## Ti3RhC in Imma
r2SCAN results
ε2^inter(0.5 eV): 35
ε2^inter(0.75 eV): 26
ε2^inter(1 eV): 34
ε2^inter(1.25 eV): 28
ε2^inter(1.5 eV): 20
ε2^inter(2 eV): 20

## Bi1 C1 F1 O3 in P-62m, No. 189
r²SCAN shifted to the HSE06 gap results
refractive index in the long-wavelength limit: 1.98
high-frequency dielectric constant ε∞: 3.93
refractive index at 589 nm: 2.03
static electronic birefringence: 0.178
birefringence value (Δn) at λ = 589 nm: 0.201
Abbe value: 32

## In7 Pt2 Sr1 in I4/mmm, No. 139
r2SCAN results
N_4d(EF) of Sr in states/(eV·Sr atom): 0.64
N_5d(EF) of Pt in states/(eV·Pt atom): 0.23
N_5s(EF) of In in states/(eV·In atom): 0.065
N_5p(EF) of In in states/(eV·In atom): 0.43

## C13H10NO2P in C2, No. 5
r²SCAN+rVV10 results
H–N nearest-neighbor distance: 1.03 Å
C–H nearest-neighbor distance: 1.08 Å
C–O nearest-neighbor distance: 1.22 Å
dNN(C–C): 1.38 Å
P–O nearest-neighbor distance: 1.49 Å

## Ca1 La4 Pt4 in I4/m, No. 87
r2SCAN results
wavelength at the reflectance minimum: 450 nm
reflectivity at the dip: 23 %

## Au1 Nb4 Ta3 in Pmmm, No. 47
r2SCAN results
CIE L*: 81
colour parameter a*: -1
yellowness (b*): 7
C* (CIELAB color): 7

## H4 Hg3 Sn1 in P-1, No. 2
r2SCAN results
Fermi-level density of states g(EF) in the presence of SOC: 0.14 per eV per atom

## F4 N1 O3 Rb1 Te1 in P-1, No. 2
r2SCAN results
N–O nearest-neighbor distance: 1.23 Å
Te–F nearest-neighbor distance: 1.89 Å
Rb–F nearest-neighbor distance: 2.79 Å

## K3 Mn2 S4 in C2/c, No. 15
r²SCAN+rVV10 results
average volume of potassium atoms by Bader partitioning: 21.1 Å^3
average volume of manganese atoms by Bader partitioning: 13.2 Å^3
average volume of sulfur atoms by Bader partitioning: 34.6 Å^3

## Ba2 Fe1 Nb1 O6 in Fm-3m, No. 225
r²SCAN+U shifted to the HSE06 gap results
refractive index in the long-wavelength limit: 2.23
high-frequency dielectric constant ε∞: 4.96
refractive index at 589 nm: 2.32
Abbe value: 17
E_onset (direct absorption, α = 1/μm): 3.41 eV
theoretical absorption onset relative to the band gap: 0.07 eV

## Ag15 Nb2 S20 V3 in P-42m, No. 111
r²SCAN+rVV10 results
average volume of silver atoms by Bader partitioning: 22.6 Å^3
average volume of niobium atoms by Bader partitioning: 13.4 Å^3
average volume of vanadium atoms by Bader partitioning: 9.7 Å^3
average volume of sulfur atoms by Bader partitioning: 30.2 Å^3

## C5H11O6P in P-1, No. 2
HSE06 results
theoretical Eg^dir: 7.33 eV
theoretical band gap with SOC: 7.12 eV

## Ca2PtZn4Ga3 in P-4m2
r2SCAN results
N_3d(EF) of Ca in states/(eV·Ca atom): 0.51
N_5d(EF) of Pt in states/(eV·Pt atom): 0.33
N_3d(EF) of Zn in states/(eV·Zn atom): 0.015
N_4s(EF) of Ga in states/(eV·Ga atom): 0.044
N_4p(EF) of Ga in states/(eV·Ga atom): 0.56

## Ag5 Ba6 Pd1 in Cmmm, No. 65
r2SCAN results
E_form: -0.28 eV atom⁻¹

## Br2 Cl4 Rb2 V1 in I4/mmm, No. 139
r²SCAN+U+rVV10 shifted to the HSE06 gap results
theoretical absorption onset relative to the band gap: 0.43 eV
E_onset (direct absorption, α = 10/μm): 2.41 eV
α at 589 nm (direct transitions only): 0.012 per μm
ideal solar cell efficiency η (thickness L = 0.5 μm, direct absorption): 13.0 %

## Ge1 Mg1 O6 Y2 in R-3, No. 148
HSE06 results
theoretical Eg^dir: 6.76 eV
theoretical band gap with SOC: 6.76 eV